Computed values

Crystal, Symmetry, Case, Theory, Remark, Result
trigonal Hf1 La1 O6 Sb1 (11-20), P312, 10.8 Å film, DFT (r2SCAN), -, ionization energy 7.06 eV
hexagonal titanium gallium aluminum nitride (Ti₄GaAlN₂), P-6m2, "(11-20) surface plane, 7.4 Å film", DFT-LDA, doubtful: it includes the strain energy of another functional's geometry, surface energy 2.68 J/m²
monoclinic V₅Mo₂ intermetallic, C2/m, -, PET-OMat-S (machine-learned potential), -, volume 14.1 Å³ per atom
tetragonal Sc₄PdIn₃ intermetallic, P4/mmm, "(110) surface plane, 7.0 Å film", DFT (r2SCAN), -, density of states within about 0.2 eV of the Fermi level 0.834 states/eV per atom